Ni2ZnAl in Fm-3m was studied in r2SCAN, where its total magnetic moment per atom equals 0.0 μ_B/atom. Na3Bi3O8 in P2/m was studied in r2SCAN+D3, where its total magnetic moment per atom equals 0.0 μ_B/atom. Within HSE06, 1T-VSeS in P3m1 is found to have a calculated minimum direct band gap of 0.93 eV. Within r2SCAN, NiAs-type CoSe in P63/mmc is found to have a largest local moment of 1.54 μB, a magnetic polarization J of 0.53 T, a magnitude of the spin polarization at the Fermi level of 6 % and an energetic preference for ferromagnetism over the lowest-lying alternative ordering of 12.7 meV per magnetic atom.